Calculated properties

r2SCAN ΔSCF on HSE06 geometries predicts that an O atom (bonded to 1 H at 1.00 Å, 1 Zn at 2.00 Å and 2 In at 2.12 to 2.49 Å; bonded to the added H; 6.6 Å into the amorphous In3GaZn2O8 from the other interface) at W on In's site with added H (charge +3; spin moment 1 μB; 7.0 Å into the amorphous In3GaZn2O8 from the interface) in a stack of a-Al2O3/a-In3GaZn2O8 stack (remark: atoms' shifts narrowly missed their lab check; one small model of the interface; the mean of any spin-split line; includes a wider rearrangement of the stack) has an E_B(O 1s, with defect) − E_B(O 1s, same atom without defect) of 2.60 eV.

r²SCAN gives B2Ti (space group P6/mmm) (AlB2-type structure, in tension along [0001], other stresses relaxed) a frequency of the softest non-translational phonon mode in a small supercell under 17.5% tensile strain (negative values denote imaginary modes) of 5.32 THz and a frequency of the softest non-translational phonon mode in a small supercell under 25% tensile strain (negative values denote imaginary modes) of 1.35 THz.

r²SCAN gives Ge on La's site next to interstitial O in hexagonal La2O3 (space group P-3m1) (charge -1, C1 but nearly Cs symmetry, local vibrational mode: the highest of 5, mainly a stretch of Ge-O) (remark: the structure may be metastable in r2SCAN; the structure changed as it relaxed) a proportion of the vibrational mode's kinetic energy localised on the oxygen of the defect of 0.82, a kinetic energy distribution (KED) fraction for one germanium atom 1.74 Å from the defect's oxygen of 0.09, a mode kinetic energy fraction on O at 2.48 Å from the defect's O of 0.03, a mode kinetic energy fraction on O at 2.81 Å from the defect's O of 0.02 and a vibration angle of the defect's O atom with respect to the c-axis of 2 deg.

HSE gives a Pb atom occupying a Hf lattice site in baddeleyite-type HfO2 (charge -1, spin 1/2, about C1 symmetry, nucleus: Hf with 7 O at 1.99 to 2.25 Å, 3.93 Å from the atom with the most spin) (remark: this charge is never the stable one) a spin density integrated over the atom's Voronoi cell of 0.008 electrons and a d-projected spin magnetization within the atom's PAW sphere of 0.008 electrons.

harmonic transition-state theory on RPBE//rev-vdW-DF2 gives the reaction HfF* → Hf* + F* on Hf/N-terminated HfN(100) a log10 of the forward rate constant in s⁻¹ at 200 °C of -4.0, a log10 of the forward rate constant in s⁻¹ at 300 °C of -1.2, a log10 of the forward rate constant in s⁻¹ at 400 °C of 0.7 and a log10(k_rev/s⁻¹) at 300 °C, per site at unit coverages of 5.5.

r²SCAN gives AlN (P63mc) with Sb on 2.78% of the N sites (1.3×10²¹ cm⁻³) (periodic array of neutral dopants, at the undoped r2SCAN lattice, no spin-orbit coupling) (remark: the same calculation in HSE06 missed its lab check; other states lie between the host-like edges) a theoretical E_g(doped) − E_g(undoped), taken between host-like band edges of 0.081 eV.

rev-vdW-DF2 gives the reaction Cu(P(CH3)3)(acac)* → Cu(CH3C(O)CHC(CH2)O)(P(CH3)3)* + H* on Al-terminated θ-CuAl2(001) precovered with 5.5 CH3 per nm² (1.83 nm² cell, acac: acetylacetonate) (remark: this method missed its lab check on clean surfaces' barriers; the surface itself rearranges; the layer rearranges into a higher form than its reference, and a lower one may exist; it may split as it lands) an intrinsic activation energy of the surface step, from the adsorbed reactant of 1.51 eV.

ωB97M-V/SMD//B3LYP-D4 gives the aqueous cleavage of the Ge-H bond of GeH(GeH3)2-H (a cluster model of germanium) by NH2O⁻ (3 further explicit waters, etchant at 1 mol/L, associative path) (remark: this method missed its lab check; ωB97M-V's barriers for Ge and SiGe are far above those from measured etch rates) a Δ‡G at 25 °C (greatest increase from the reactants or any preceding local minimum) of 121.2 kJ mol⁻¹, a log10 of the pseudo-first-order Eyring rate constant per bond in s⁻¹ at 25 °C and 1 mol/L etchant of -8.4 and a dilute-limit log k at 25 °C (k = second-order Eyring rate constant per bond in M⁻¹ s⁻¹) of -8.4.